Calculated properties

HSE03 gives the In₂GaAs₂Sb (010) surface (space group Imm2, no. 44) (slab thickness = 13.1 Å) an IP of 4.83 eV.
DFT-HSE06 gives a sheet of As₂Se₃ (arsenic triselenide) (space group C2/m, no. 12) (1L) an IP of 5.52 eV.
HSE06@PBE predicts that S substituting for I (site 2 of 3) in a sheet of Mg₄I₃Br₅ (doped with 16.7% sulfur) has an IP of 6.99 eV.
AM05 predicts that the (100) face of ZnSiO₃ (zinc metasilicate) (space group C2/m, no. 12) (slab thickness = 5.9 Å) has an IP of 7.23 eV.
DFT (LDA) predicts that the thallium indium disulfide-II (112̄0) surface (slab thickness = 3.8 Å) has an IP of 5.94 eV.
DFT-PBE gives the (111) face of Si (silicon) (H-terminated 9.5 Å slab) an IP of 4.84 eV.
PW91 predicts that the wurtzite magnesium telluride (101̄0) surface (space group P6₃mc, no. 186) (slab thickness = 4.0 Å) has an IP of 5.86 eV.
DFT-PBEsol gives the (110) surface of InGaAlP3 (space group C2221) (5.3 Å film) an IP of 4.55 eV.
rVV10 predicts that a sheet of CdCl2-type CoCl2 (space group R-3m) (2 layers) has an IP of 6.59 eV.
DFT-PBEsol predicts that the (100) surface of Sc5AlN6 (space group C2/m) (13.2 Å film) has an IP of 3.38 eV.
rSCAN predicts that the Ga₂AlP₂As (112̄0) surface (space group P3m1, no. 156) (slab thickness = 7.8 Å) has an IP of 5.69 eV.
vdW-DF-C09 gives a sheet of α-titanium nitride bromide (space group Pmmn, no. 59) (1L) an IP of 6.08 eV.